Calculated properties

crystal & system & functional & shortest bond from adsorbate Br to surface Ru [Å] \\
\hline
Br$_{2}$ on θ = 0.25 ML O (hcp hollows, 2×2) on Ru(0001) & coverage 0.99 per nm², reacted: split into 2 × Br (on Ru), 1 Br-Br bond opened & rev-vdW-DF2 & 2.58 \\